Relaxed structures from a DFT study of these cases:
- the reaction GaH* + Cl* + H2(g) → GaH2* + HCl(g) at a top Ga atom (originally bonded to 3 N and 2 Cl) on GaN(0001), with three Cl for every four top Ga atoms
- a top Ga atom (originally bonded to 3 N and 2 Cl) carrying 1 H (the surface has 1 Cl fewer) on GaN(0001), with three Cl for every four top Ga atoms
- a top Ga atom (originally bonded to 3 N and 2 Cl) carrying 2 H (the surface has 2 Cl fewer) on GaN(0001), with three Cl for every four top Ga atoms

They can include metastable forms and reference structures, such as a clean host or a free molecule. Learned potentials proposed many of the starting structures, and made any amorphous part.

A slab (Cl7Ga48H11N48), relaxed in r2SCAN+rVV10 with the first 57 atoms held:
114
Lattice="11.0056 0 0 -5.5028 9.5311 0 0 0 32.5" pbc="T T F"
H 1.829 0.009 6
H -0.906 1.589 6
H 1.829 3.167 6
H 7.332 3.187 6
H 4.597 4.766 6
H 7.332 6.345 6
H 1.829 6.364 6
H -0.906 7.943 6
H 1.829 9.522 6
N 7.339 0.003 7.02
N 4.586 1.589 6.954
N 10.085 1.589 7.02
N 1.836 3.18 7.02
N 7.339 3.174 7.02
N -0.917 4.766 6.954
N 4.582 4.766 7.02
N -3.667 6.357 7.02
N 1.836 6.351 7.02
N -0.921 7.943 7.02
N 4.586 7.943 6.954
N -3.667 9.528 7.02
Ga 3.708 0.068 7.603
Ga 0.917 1.589 7.639
Ga 6.341 1.589 7.603
Ga 3.708 3.109 7.603
Ga -1.795 3.245 7.603
Ga 0.838 4.766 7.603
Ga 6.42 4.766 7.639
Ga -1.795 6.286 7.603
Ga 3.708 6.422 7.603
Ga 0.917 7.943 7.639
Ga 6.341 7.943 7.603
Ga 3.708 9.463 7.603
N 3.668 0 9.56
N 9.171 0 9.56
N 0.917 1.589 9.56
N 6.42 1.589 9.56
N -1.834 3.177 9.56
N 3.668 3.177 9.56
N 0.917 4.766 9.56
N 6.42 4.766 9.56
N -1.834 6.354 9.56
N 3.668 6.354 9.56
N -4.586 7.943 9.56
N 0.917 7.943 9.56
Ga 1.834 0 10.198
Ga 7.337 0 10.198
Ga -0.917 1.589 10.198
Ga 4.586 1.589 10.198
Ga 1.834 3.177 10.198
Ga 7.337 3.177 10.198
Ga -0.917 4.766 10.198
Ga 4.586 4.766 10.198
Ga -3.669 6.354 10.198
Ga 1.834 6.354 10.198
Ga -0.917 7.943 10.198
Ga 4.586 7.943 10.198
N 1.841 0.015 12.124
N 4.589 1.589 12.126
N 10.055 1.588 12.139
N 1.841 3.162 12.123
N -0.899 4.746 12.133
N 4.6 4.774 12.145
N -0.903 7.934 12.145
N 4.604 7.963 12.134
N 7.314 3.204 12.156
N 1.835 6.342 12.158
N -3.668 6.366 12.158
N 1.811 9.504 12.156
Ga 0.902 1.588 12.731
Ga -1.815 6.334 12.747
Ga 3.688 6.374 12.748
Ga 3.684 0.024 12.832
Ga 6.388 1.589 12.842
Ga 3.684 3.153 12.831
Ga 9.146 3.188 12.773
Ga 0.937 4.727 12.794
Ga 6.412 4.795 12.811
Ga 0.909 7.913 12.811
Ga -4.566 7.981 12.794
Ga 3.643 9.52 12.773
N 0.846 1.589 14.662
N 6.528 1.589 14.714
N 9.144 3.205 14.742
N 3.628 3.279 14.7
N -1.8 6.259 14.68
N 3.703 6.449 14.68
N -1.874 9.429 14.7
N 3.641 9.503 14.742
N 0.933 4.7 14.752
N -4.569 8.008 14.753
N 6.404 4.853 14.881
N 0.9 7.855 14.882
Ga 10.031 1.588 15.211
Ga 7.267 0.012 15.286
Ga 1.913 0.103 15.346
Ga 1.912 3.075 15.346
Ga 7.268 3.165 15.287
Ga 4.49 4.786 15.251
Ga 1.908 6.243 15.342
Ga -3.595 6.466 15.34
Ga -1.013 7.922 15.254
Ga -0.879 4.727 15.376
Ga 4.623 7.981 15.376
H 9.809 1.588 16.965
Cl 2.078 1.589 17.263
Cl 2.869 5.27 17.264
Cl -2.628 7.441 17.263
Cl -0.611 4.591 17.557
Cl 4.892 8.116 17.557
Cl 1.757 9.444 17.65
Cl 7.261 3.265 17.65
Ga 8.74 1.588 18.176
H 9.175 1.588 19.631

A slab (Cl7Ga48H11N48), relaxed in r2SCAN+rVV10 with the first 57 atoms held:
114
Lattice="11.0056 0 0 -5.5028 9.5311 0 0 0 32.5" pbc="T T F"
H 1.829 0.009 6
H -0.906 1.589 6
H 1.829 3.167 6
H 7.332 3.187 6
H 4.597 4.766 6
H 7.332 6.345 6
H 1.829 6.364 6
H -0.906 7.943 6
H 1.829 9.522 6
N 7.339 0.003 7.02
N 4.586 1.589 6.954
N 10.085 1.589 7.02
N 1.836 3.18 7.02
N 7.339 3.174 7.02
N -0.917 4.766 6.954
N 4.582 4.766 7.02
N -3.667 6.357 7.02
N 1.836 6.351 7.02
N -0.921 7.943 7.02
N 4.586 7.943 6.954
N -3.667 9.528 7.02
Ga 3.708 0.068 7.603
Ga 0.917 1.589 7.639
Ga 6.341 1.589 7.603
Ga 3.708 3.109 7.603
Ga -1.795 3.245 7.603
Ga 0.838 4.766 7.603
Ga 6.42 4.766 7.639
Ga -1.795 6.286 7.603
Ga 3.708 6.422 7.603
Ga 0.917 7.943 7.639
Ga 6.341 7.943 7.603
Ga 3.708 9.463 7.603
N 3.668 0 9.56
N 9.171 0 9.56
N 0.917 1.589 9.56
N 6.42 1.589 9.56
N -1.834 3.177 9.56
N 3.668 3.177 9.56
N 0.917 4.766 9.56
N 6.42 4.766 9.56
N -1.834 6.354 9.56
N 3.668 6.354 9.56
N -4.586 7.943 9.56
N 0.917 7.943 9.56
Ga 1.834 0 10.198
Ga 7.337 0 10.198
Ga -0.917 1.589 10.198
Ga 4.586 1.589 10.198
Ga 1.834 3.177 10.198
Ga 7.337 3.177 10.198
Ga -0.917 4.766 10.198
Ga 4.586 4.766 10.198
Ga -3.669 6.354 10.198
Ga 1.834 6.354 10.198
Ga -0.917 7.943 10.198
Ga 4.586 7.943 10.198
N 1.841 0.015 12.124
N 4.589 1.588 12.126
N 10.055 1.589 12.139
N 1.841 3.162 12.123
N -0.899 4.746 12.134
N 4.6 4.774 12.145
N -0.903 7.934 12.145
N 4.604 7.963 12.134
N 7.314 3.204 12.156
N 1.835 6.342 12.158
N -3.668 6.366 12.158
N 1.811 9.504 12.156
Ga 0.902 1.589 12.731
Ga -1.815 6.334 12.748
Ga 3.688 6.374 12.747
Ga 3.684 0.024 12.831
Ga 6.388 1.589 12.842
Ga 3.684 3.153 12.831
Ga 9.146 3.188 12.773
Ga 0.937 4.727 12.794
Ga 6.412 4.795 12.811
Ga 0.909 7.914 12.811
Ga -4.566 7.981 12.794
Ga 3.643 9.52 12.773
N 0.846 1.589 14.662
N 6.528 1.589 14.714
N 9.145 3.205 14.742
N 3.628 3.278 14.7
N -1.8 6.259 14.68
N 3.703 6.449 14.68
N -1.875 9.429 14.7
N 3.642 9.503 14.742
N 0.934 4.7 14.753
N -4.569 8.008 14.752
N 6.404 4.853 14.881
N 0.901 7.855 14.881
Ga 10.031 1.589 15.212
Ga 7.268 0.013 15.287
Ga 1.912 0.102 15.345
Ga 1.913 3.075 15.347
Ga 7.268 3.165 15.286
Ga 4.49 4.785 15.253
Ga 1.908 6.243 15.34
Ga -3.595 6.465 15.342
Ga -1.013 7.923 15.252
Ga -0.879 4.728 15.376
Ga 4.624 7.98 15.376
H 9.81 1.589 16.965
Cl 2.077 1.591 17.263
Cl 2.873 5.265 17.263
Cl -2.631 7.44 17.265
Cl 7.26 3.265 17.65
Cl -0.611 4.592 17.557
Cl 4.892 8.114 17.557
Cl 1.761 9.444 17.651
Ga 8.741 1.59 18.176
H 9.178 1.592 19.63

A slab (Cl7Ga48H11N48), relaxed in r2SCAN+rVV10 with the first 57 atoms held:
114
Lattice="11.0056 0 0 -5.5028 9.5311 0 0 0 32.5" pbc="T T F"
H 1.829 0.009 6
H -0.906 1.589 6
H 1.829 3.167 6
H 7.332 3.187 6
H 4.597 4.766 6
H 7.332 6.345 6
H 1.829 6.364 6
H -0.906 7.943 6
H 1.829 9.522 6
N 7.339 0.003 7.02
N 4.586 1.589 6.954
N 10.085 1.589 7.02
N 1.836 3.18 7.02
N 7.339 3.174 7.02
N -0.917 4.766 6.954
N 4.582 4.766 7.02
N -3.667 6.357 7.02
N 1.836 6.351 7.02
N -0.921 7.943 7.02
N 4.586 7.943 6.954
N -3.667 9.528 7.02
Ga 3.708 0.068 7.603
Ga 0.917 1.589 7.639
Ga 6.341 1.589 7.603
Ga 3.708 3.109 7.603
Ga -1.795 3.245 7.603
Ga 0.838 4.766 7.603
Ga 6.42 4.766 7.639
Ga -1.795 6.286 7.603
Ga 3.708 6.422 7.603
Ga 0.917 7.943 7.639
Ga 6.341 7.943 7.603
Ga 3.708 9.463 7.603
N 3.668 0 9.56
N 9.171 0 9.56
N 0.917 1.589 9.56
N 6.42 1.589 9.56
N -1.834 3.177 9.56
N 3.668 3.177 9.56
N 0.917 4.766 9.56
N 6.42 4.766 9.56
N -1.834 6.354 9.56
N 3.668 6.354 9.56
N -4.586 7.943 9.56
N 0.917 7.943 9.56
Ga 1.834 0 10.198
Ga 7.337 0 10.198
Ga -0.917 1.589 10.198
Ga 4.586 1.589 10.198
Ga 1.834 3.177 10.198
Ga 7.337 3.177 10.198
Ga -0.917 4.766 10.198
Ga 4.586 4.766 10.198
Ga -3.669 6.354 10.198
Ga 1.834 6.354 10.198
Ga -0.917 7.943 10.198
Ga 4.586 7.943 10.198
N 7.317 0.005 12.148
N 4.587 1.611 12.128
N 10.092 1.563 12.136
N 1.827 3.17 12.14
N 7.33 3.203 12.131
N -0.9 4.76 12.132
N 4.597 4.775 12.146
N -3.66 6.365 12.141
N -0.903 7.943 12.135
N -3.666 9.529 12.133
N 1.829 6.339 12.172
N 4.566 7.925 12.155
Ga 9.173 3.169 12.71
Ga -1.817 6.348 12.746
Ga 3.698 0.038 12.8
Ga 0.933 1.585 12.763
Ga 6.388 1.622 12.841
Ga 0.922 4.737 12.838
Ga 6.417 4.789 12.789
Ga 3.658 6.322 12.835
Ga 0.92 7.94 12.785
Ga 6.41 7.946 12.752
Ga 3.643 9.517 12.763
Ga 3.674 3.175 12.868
N -1.778 3.149 14.636
N 0.923 1.538 14.738
N 6.54 1.669 14.727
N 3.59 3.326 14.715
N -1.801 6.306 14.7
N 6.369 7.931 14.72
N -1.855 9.465 14.68
N 3.645 9.503 14.749
N 0.873 4.731 14.818
N 6.465 4.835 14.769
N 3.639 6.358 14.822
N 0.906 7.954 14.778
Ga 10.092 1.565 15.209
Ga 7.385 3.223 15.217
Ga -0.967 7.96 15.2
Ga -3.598 9.492 15.197
Ga 7.263 0.077 15.266
Ga -3.609 6.421 15.348
Ga 4.557 7.929 15.301
Ga 1.902 3.125 15.422
Ga -0.953 4.718 15.356
Ga 4.594 4.695 15.425
Ga 1.795 6.326 15.433
H 10.001 1.634 16.928
Cl -2.838 7.774 17.197
Cl -2.242 4.328 17.273
Cl 7.261 0.464 17.637
Cl 1.637 2.729 17.569
Cl 4.968 4.834 17.574
Cl 1.304 6.44 17.562
Cl 4.728 8.212 17.658
Ga 9.443 0.748 18.162
H 9.701 1.191 19.591

A slab (Cl7Ga48H11N48), relaxed in r2SCAN+rVV10 with the first 57 atoms held:
114
Lattice="11.0056 0 0 -5.5028 9.5311 0 0 0 32.5" pbc="T T F"
H 1.829 0.009 6
H -0.906 1.589 6
H 1.829 3.167 6
H 7.332 3.187 6
H 4.597 4.766 6
H 7.332 6.345 6
H 1.829 6.364 6
H -0.906 7.943 6
H 1.829 9.522 6
N 7.339 0.003 7.02
N 4.586 1.589 6.954
N 10.085 1.589 7.02
N 1.836 3.18 7.02
N 7.339 3.174 7.02
N -0.917 4.766 6.954
N 4.582 4.766 7.02
N -3.667 6.357 7.02
N 1.836 6.351 7.02
N -0.921 7.943 7.02
N 4.586 7.943 6.954
N -3.667 9.528 7.02
Ga 3.708 0.068 7.603
Ga 0.917 1.589 7.639
Ga 6.341 1.589 7.603
Ga 3.708 3.109 7.603
Ga -1.795 3.245 7.603
Ga 0.838 4.766 7.603
Ga 6.42 4.766 7.639
Ga -1.795 6.286 7.603
Ga 3.708 6.422 7.603
Ga 0.917 7.943 7.639
Ga 6.341 7.943 7.603
Ga 3.708 9.463 7.603
N 3.668 0 9.56
N 9.171 0 9.56
N 0.917 1.589 9.56
N 6.42 1.589 9.56
N -1.834 3.177 9.56
N 3.668 3.177 9.56
N 0.917 4.766 9.56
N 6.42 4.766 9.56
N -1.834 6.354 9.56
N 3.668 6.354 9.56
N -4.586 7.943 9.56
N 0.917 7.943 9.56
Ga 1.834 0 10.198
Ga 7.337 0 10.198
Ga -0.917 1.589 10.198
Ga 4.586 1.589 10.198
Ga 1.834 3.177 10.198
Ga 7.337 3.177 10.198
Ga -0.917 4.766 10.198
Ga 4.586 4.766 10.198
Ga -3.669 6.354 10.198
Ga 1.834 6.354 10.198
Ga -0.917 7.943 10.198
Ga 4.586 7.943 10.198
N 7.33 0.009 12.128
N 4.585 1.593 12.14
N 1.84 3.153 12.12
N 7.333 3.205 12.141
N -0.909 4.76 12.138
N 1.845 6.347 12.144
N 7.328 6.351 12.14
N -0.913 7.946 12.135
N 4.571 7.933 12.149
N 10.078 1.589 12.153
N 4.592 4.776 12.152
N -3.66 9.525 12.155
Ga 0.946 4.735 12.745
Ga -1.84 6.356 12.734
Ga 0.925 7.947 12.731
Ga 0.92 1.589 12.755
Ga 6.398 1.616 12.833
Ga 9.155 3.185 12.774
Ga 6.406 4.773 12.823
Ga 3.67 6.34 12.838
Ga 6.404 7.933 12.766
Ga 3.652 9.521 12.772
Ga 3.706 0.026 12.853
Ga 3.681 3.169 12.868
N 0.904 1.551 14.732
N 6.554 1.633 14.7
N 3.6 3.291 14.717
N 0.937 4.725 14.683
N -1.843 6.308 14.682
N 6.365 7.91 14.729
N 0.922 7.952 14.683
N 3.661 9.516 14.731
N -1.801 3.216 14.773
N 6.42 4.798 14.802
N 3.632 6.391 14.835
N -1.862 9.402 14.778
Ga -3.646 9.487 15.118
Ga 7.282 0.049 15.225
Ga -0.855 4.798 15.209
Ga -0.915 7.893 15.232
Ga 10.073 1.58 15.258
Ga 7.308 3.178 15.329
Ga 1.773 6.333 15.297
Ga 1.9 3.126 15.388
Ga 4.548 4.701 15.443
Ga -3.659 6.376 15.392
Ga 4.565 7.959 15.418
H 9.935 1.591 16.943
Cl 0.244 6.371 17.159
Cl 1.362 3.011 17.516
Cl -3.166 6.886 17.467
Cl 7.689 3.29 17.649
Cl 4.532 4.864 17.608
Cl 4.782 8.396 17.593
Cl 1.639 9.498 17.582
Ga 8.884 1.316 18.14
H 9.302 1.311 19.599
